Within DFT (LDA), a neutral Ba monovacancy (V_Ba) in BaFe2Se3 (Cmcm) (periodic cell with 24 atoms) is found to have a largest shift of a host atom of 0.114 Å.
Within DFT-PBEsol, a neutral Al self-interstitial (Al_i) in ordered Ga0.75Al0.25N (P3m1) (periodic cell with 32 atoms) is found to have a largest shift of a host atom of 1.471 Å.
Within DFT-PBE, a neutral Ge interstitial in PbSi2Ge3 (P3m1) (24-atom cell) is found to have a largest shift of a host atom of 1.852 Å.
A neutral Al self-interstitial (Al_i) in SrGaAl (P-6m2) (periodic cell with 24 atoms) was studied in DFT-PBEsol (remark: doubtful), where its largest shift of a host atom equals 0.905 Å.
Within PBE+D3(BJ), a neutral W self-interstitial (W_i) in ordered W0.25Mo0.75S0.75Se1.25 (P3m1) (periodic cell with 36 atoms) (remark: doubtful: the cells may differ in a second way, such as a distortion that only some of them made, so their differences needn't come from the stated change) is found to have a largest shift of a host atom of 1.509 Å.
A neutral Ag interstitial in Ag (Fm-3m) (27-atom cell) was studied in DFT-PBE, where its largest shift of a host atom equals 0.406 Å.
A neutral C self-interstitial (C_i) in Ti2CS MAX phase (periodic cell with 32 atoms) was studied in DFT (r2SCAN), where its largest shift of a host atom equals 0.638 Å.
A neutral Cd interstitial in Cd3SSeTe (P3m1) (36-atom cell) was studied in DFT-PBE, where its largest shift of a host atom equals 0.163 Å.